{"compound": "B3 ZnO", "measured": "ZnO (hexagonal, P63mc): bulk modulus 143 GPa (293 K, polycrystal average from single-crystal data)", "method": "r2SCAN", "bulk modulus B0 [GPa]": 150}